Relaxed structures from a DFT study of Si2H6 adsorbed on Mo(321) precovered with 5.4 Si per nm²

They can include metastable forms and reference structures, such as a clean host or a free molecule. Learned potentials proposed many of the starting structures, and made any amorphous part.

A slab (H6Mo66Si8), relaxed in rev-vdW-DF2 with the first 30 atoms held:
80
Lattice="9.9571 0 0 -1.9914 11.1768 0 0 0 27.5" pbc="T T F"
Mo 0 0 6
Mo 7.966 1.863 6
Mo 5.974 3.726 6
Mo 3.983 5.588 6
Mo 1.991 7.451 6
Mo 0 9.314 6
Mo 2.987 0.532 6.841
Mo 0.996 2.395 6.841
Mo 8.961 4.258 6.841
Mo 6.97 6.121 6.841
Mo 4.978 7.983 6.841
Mo 2.987 9.846 6.841
Mo 5.974 1.065 7.683
Mo 3.983 2.927 7.683
Mo 1.991 4.79 7.683
Mo 0 6.653 7.683
Mo 7.966 8.516 7.683
Mo 5.974 10.379 7.683
Mo 8.961 1.597 8.525
Mo 6.97 3.46 8.525
Mo 4.978 5.322 8.525
Mo 2.987 7.185 8.525
Mo 0.996 9.048 8.525
Mo -0.996 10.911 8.525
Mo 3.983 0.266 9.366
Mo 1.991 2.129 9.366
Mo 0 3.992 9.366
Mo 7.966 5.854 9.366
Mo 5.974 7.717 9.366
Mo 3.983 9.58 9.366
Mo 6.976 0.806 10.186
Mo 4.982 2.665 10.186
Mo 2.986 4.52 10.179
Mo 0.99 6.381 10.178
Mo -0.997 8.25 10.185
Mo 6.974 10.117 10.189
Mo 0.061 1.327 11.081
Mo 8.029 3.189 11.078
Mo 6.034 5.053 11.071
Mo 4.034 6.911 11.064
Mo 2.039 8.778 11.067
Mo 0.054 10.641 11.076
Mo 3.028 1.823 11.915
Mo 1.028 3.7 11.936
Mo -0.978 5.575 11.924
Mo 6.984 7.438 11.914
Mo 5.001 9.287 11.887
Mo 3.025 11.141 11.914
Mo 3.954 4.269 12.649
Mo 1.976 6.143 12.626
Mo -0.012 7.979 12.648
Mo 7.95 0.527 12.663
Mo 5.953 2.41 12.653
Mo 7.96 9.837 12.663
Mo 1.037 1.039 13.634
Mo 8.986 2.89 13.62
Mo 6.979 4.754 13.608
Mo 4.995 6.613 13.583
Mo 3.033 8.491 13.593
Mo 1.052 10.352 13.622
Mo 4.056 1.613 14.306
Mo 2.084 3.475 14.319
Mo 4.04 10.953 14.319
Mo 0.09 5.341 14.391
Mo 7.983 7.213 14.439
Mo 5.984 9.1 14.375
Si 8.888 0.312 15.002
Si 6.867 2.184 15.003
Si 4.848 4.051 15.006
Si 2.872 5.921 14.976
Si 0.949 7.762 14.967
Si -1.029 9.593 14.979
H -0.186 4.707 16.133
H 5.38 8.87 16.129
Si 8.49 5.711 16.487
Si 6.512 7.698 16.52
H 7.577 4.654 17.024
H 5.581 6.67 17.091
H -0.882 6.391 17.693
H 7.1 8.421 17.695

A slab (H6Mo66Si8), relaxed in rev-vdW-DF2 with the first 30 atoms held:
80
Lattice="9.9571 0 0 -1.9914 11.1768 0 0 0 27.5" pbc="T T F"
Mo 0 0 6
Mo 7.966 1.863 6
Mo 5.974 3.726 6
Mo 3.983 5.588 6
Mo 1.991 7.451 6
Mo 0 9.314 6
Mo 2.987 0.532 6.841
Mo 0.996 2.395 6.841
Mo 8.961 4.258 6.841
Mo 6.97 6.121 6.841
Mo 4.978 7.983 6.841
Mo 2.987 9.846 6.841
Mo 5.974 1.065 7.683
Mo 3.983 2.927 7.683
Mo 1.991 4.79 7.683
Mo 0 6.653 7.683
Mo 7.966 8.516 7.683
Mo 5.974 10.379 7.683
Mo 8.961 1.597 8.525
Mo 6.97 3.46 8.525
Mo 4.978 5.322 8.525
Mo 2.987 7.185 8.525
Mo 0.996 9.048 8.525
Mo -0.996 10.911 8.525
Mo 3.983 0.266 9.366
Mo 1.991 2.129 9.366
Mo 0 3.992 9.366
Mo 7.966 5.854 9.366
Mo 5.974 7.717 9.366
Mo 3.983 9.58 9.366
Mo 6.963 0.788 10.174
Mo 4.981 2.658 10.173
Mo 2.988 4.519 10.184
Mo 1 6.384 10.186
Mo -0.99 8.255 10.189
Mo 6.975 10.111 10.194
Mo 0.051 1.318 11.053
Mo 8.032 3.191 11.071
Mo 6.034 5.06 11.063
Mo 4.04 6.917 11.073
Mo 2.047 8.78 11.083
Mo 0.054 10.652 11.097
Mo 3.003 1.84 11.924
Mo 1.028 3.659 11.927
Mo -0.946 5.554 11.908
Mo 7.013 7.405 11.911
Mo 5.015 9.271 11.917
Mo 3.023 11.151 11.937
Mo 5.98 2.428 12.613
Mo 3.98 4.256 12.643
Mo 7.96 0.557 12.656
Mo 1.982 6.117 12.654
Mo -0.023 8 12.664
Mo 7.935 9.854 12.676
Mo 8.997 2.931 13.592
Mo 7.009 4.772 13.621
Mo 5.026 6.627 13.624
Mo 3.011 8.48 13.628
Mo 1.017 10.323 13.64
Mo 1.017 1.027 13.757
Mo 0.07 5.364 14.323
Mo 8.027 7.154 14.309
Mo 6.038 9.05 14.301
Mo 4.044 10.922 14.291
Mo 4.129 1.63 14.384
Mo 2.071 3.61 14.409
Si 8.681 0.29 15.041
Si 6.873 2.188 14.966
Si 4.896 4.08 14.978
Si 2.9 5.993 15.015
Si 0.89 7.778 15.022
Si -1.076 9.492 14.993
H 0.562 1.122 15.497
Si 2.202 1.514 15.983
H 3.896 1.403 16.191
H 1.83 3.11 16.231
Si 1.73 0.71 18.14
H 0.19 10.468 18.249
H 0.261 0.794 18.39
H 2.462 1.547 19.137

A slab (H6Mo66Si8), relaxed in rev-vdW-DF2 with the first 30 atoms held:
80
Lattice="9.9571 0 0 -1.9914 11.1768 0 0 0 27.5" pbc="T T F"
Mo 0 0 6
Mo 7.966 1.863 6
Mo 5.974 3.726 6
Mo 3.983 5.588 6
Mo 1.991 7.451 6
Mo 0 9.314 6
Mo 2.987 0.532 6.841
Mo 0.996 2.395 6.841
Mo 8.961 4.258 6.841
Mo 6.97 6.121 6.841
Mo 4.978 7.983 6.841
Mo 2.987 9.846 6.841
Mo 5.974 1.065 7.683
Mo 3.983 2.927 7.683
Mo 1.991 4.79 7.683
Mo 0 6.653 7.683
Mo 7.966 8.516 7.683
Mo 5.974 10.379 7.683
Mo 8.961 1.597 8.525
Mo 6.97 3.46 8.525
Mo 4.978 5.322 8.525
Mo 2.987 7.185 8.525
Mo 0.996 9.048 8.525
Mo -0.996 10.911 8.525
Mo 3.983 0.266 9.366
Mo 1.991 2.129 9.366
Mo 0 3.992 9.366
Mo 7.966 5.854 9.366
Mo 5.974 7.717 9.366
Mo 3.983 9.58 9.366
Mo 6.977 0.798 10.184
Mo 4.984 2.668 10.188
Mo 2.989 4.521 10.19
Mo 0.985 6.373 10.171
Mo -0.992 8.247 10.174
Mo 6.973 10.111 10.188
Mo 4.031 6.907 11.044
Mo 0.061 1.327 11.075
Mo 8.025 3.192 11.075
Mo 6.022 5.066 11.096
Mo 2.05 8.78 11.068
Mo 0.06 10.643 11.064
Mo 3.027 1.813 11.908
Mo 1.026 3.695 11.933
Mo -0.973 5.575 11.919
Mo 6.975 7.435 11.934
Mo 5.01 9.252 11.929
Mo 3.035 11.144 11.905
Mo 7.96 0.533 12.65
Mo 1.997 6.148 12.636
Mo 0.009 7.986 12.622
Mo 7.978 9.836 12.645
Mo 5.952 2.408 12.656
Mo 3.947 4.266 12.67
Mo 1.047 1.033 13.634
Mo 8.988 2.882 13.61
Mo 6.985 4.717 13.606
Mo 3.046 8.507 13.591
Mo 1.045 10.347 13.618
Mo 5.008 6.596 13.796
Mo 4.039 1.564 14.308
Mo 2.075 3.454 14.313
Mo 4.028 10.976 14.324
Mo 0.077 5.338 14.363
Mo 8.03 7.226 14.411
Mo 6.019 9.253 14.396
Si 8.86 0.452 15.02
Si 6.864 2.201 15.015
Si 4.888 3.907 14.989
Si 2.739 5.881 15.007
Si 0.948 7.774 14.951
Si -1.041 9.605 14.967
H 4.76 6.579 15.604
Si 6.183 7.327 16.039
H -0.182 4.788 16.149
H 5.549 8.861 16.169
Si 8.507 5.787 16.478
H 7.589 4.749 17.05
H 5.951 6.965 17.476
H -0.896 6.525 17.663

A slab (Mo66Si6), relaxed in rev-vdW-DF2 with the first 30 atoms held:
72
Lattice="9.9571 0 0 -1.9914 11.1768 0 0 0 27.5" pbc="T T F"
Mo 0 0 6
Mo 7.966 1.863 6
Mo 5.974 3.726 6
Mo 3.983 5.588 6
Mo 1.991 7.451 6
Mo 0 9.314 6
Mo 2.987 0.532 6.841
Mo 0.996 2.395 6.841
Mo 8.961 4.258 6.841
Mo 6.97 6.121 6.841
Mo 4.978 7.983 6.841
Mo 2.987 9.846 6.841
Mo 5.974 1.065 7.683
Mo 3.983 2.927 7.683
Mo 1.991 4.79 7.683
Mo 0 6.653 7.683
Mo 7.966 8.516 7.683
Mo 5.974 10.379 7.683
Mo 8.961 1.597 8.525
Mo 6.97 3.46 8.525
Mo 4.978 5.322 8.525
Mo 2.987 7.185 8.525
Mo 0.996 9.048 8.525
Mo -0.996 10.911 8.525
Mo 3.983 0.266 9.366
Mo 1.991 2.129 9.366
Mo 0 3.992 9.366
Mo 7.966 5.854 9.366
Mo 5.974 7.717 9.366
Mo 3.983 9.58 9.366
Mo 6.971 0.796 10.184
Mo 4.98 2.659 10.184
Mo 2.988 4.522 10.184
Mo 0.997 6.385 10.184
Mo -0.995 8.248 10.184
Mo 6.971 10.11 10.184
Mo 0.06 1.328 11.08
Mo 8.025 3.191 11.079
Mo 6.034 5.054 11.079
Mo 4.043 6.917 11.08
Mo 2.051 8.78 11.079
Mo 0.059 10.642 11.08
Mo 3.029 1.821 11.92
Mo 1.038 3.684 11.92
Mo -0.954 5.546 11.92
Mo 7.012 7.409 11.921
Mo 5.021 9.272 11.921
Mo 3.029 11.136 11.92
Mo 7.942 0.55 12.655
Mo 5.951 2.413 12.654
Mo 3.96 4.276 12.654
Mo 1.968 6.139 12.655
Mo -0.024 8.002 12.656
Mo 7.942 9.865 12.656
Mo 1.022 1.042 13.637
Mo 8.987 2.904 13.636
Mo 6.995 4.766 13.636
Mo 5.004 6.629 13.636
Mo 3.012 8.492 13.635
Mo 1.021 10.356 13.636
Mo 4.06 1.62 14.304
Mo 2.069 3.482 14.304
Mo 0.077 5.345 14.305
Mo 8.042 7.208 14.304
Mo 6.051 9.071 14.304
Mo 4.059 10.935 14.303
Si 8.846 0.328 15.009
Si 6.853 2.193 15.008
Si 4.86 4.058 15.009
Si 2.872 5.917 15.009
Si 0.88 7.78 15.009
Si -1.111 9.643 15.009
